isolated W(ads) on biaxially strained Cu(100) (ε = −1.5%, compressive) by RPBE (remark: not checked against measurements; functionals disagree on its spin) => E_a for hopping along the fast-diffusion direction 0.635 eV, activation barrier for atomic exchange between the adatom and the surface layer 0.658 eV
single Cu adatom on a single pseudomorphic layer of Al on Ru(0001) by r2SCAN+rVV10 (remark: not checked against measurements; the added element's arrangement is assumed) => E_a for hopping along the fast-diffusion direction 0.081 eV
isolated Mo adatom on Mo(110) with in-surface W at a concentration of 1/4 ML by r2SCAN+rVV10 (remark: not checked against measurements; the added element's arrangement is assumed) => E_a for hopping along the fast-diffusion direction 0.661 eV